hexagonal 2H-WS2 (P63/mmc) with S sites 2.08% occupied by Cl (7.7×10²⁰ dopants/cm³), bulk layered, fixed cell of the undoped crystal (r2SCAN+rVV10), periodic neutral dopants, 3m site, SOC excluded by r2SCAN on r2SCAN+rVV10 geometries (remark: not checked against measurements; another form is close in energy, and other methods may prefer it) → fourth-lowest split CBM level, shift on doping 0.008 eV, spectral-weight fraction of the fourth-lowest CBM-derived level 22 %
cubic SrTiO3 (Pm-3m) with Mo on 12.5% of the Ti sites (2.1×10²¹ cm⁻³), periodic array of neutral dopants, at the undoped r2SCAN lattice, no spin-orbit coupling by HSE06 on r2SCAN geometries (remark: not checked against measurements; its carriers are neither clearly free nor bound; the conduction band edge is ill-defined) → shift on doping of the fourth-lowest level into which the conduction band edge splits (majority spin) 0.107 eV, spectral weight of the fourth-lowest level into which the conduction band edge splits (majority spin) 45 %
4H-SiC (P63mc) with Ti on 6.25% of the C sites (3.0×10²¹ cm⁻³), periodic array of neutral dopants, site beside 4 Si (quasi-cubic), at the undoped r2SCAN lattice, site symmetry m, no spin-orbit coupling by HSE06 on r2SCAN geometries (remark: not checked against measurements; the structure may be peculiar to so small a cell; the conduction band edge is ill-defined) → fourth-lowest split CBM level, shift on doping 0.720 eV, spectral-weight fraction of the fourth-lowest CBM-derived level 7 %, shift on doping of the fifth-lowest level into which the conduction band edge splits 0.806 eV, spectral weight of the fifth-lowest level into which the conduction band edge splits 8 %
hexagonal 2H-WS2 (P63/mmc) with W sites 4.17% occupied by Tc (7.7×10²⁰ dopants/cm³), bulk layered crystal, periodic neutral dopants, undoped r2SCAN+rVV10 lattice, site symmetry mm2, no SOC by LAK on r2SCAN+rVV10 geometries (remark: not checked against measurements; another form is close in energy, and other methods may prefer it; the conduction band edge is ill-defined) → shift on doping of the fourth-lowest level into which the conduction band edge splits (minority spin) 0.109 eV, spectral weight of the fourth-lowest level into which the conduction band edge splits (minority spin) 17 %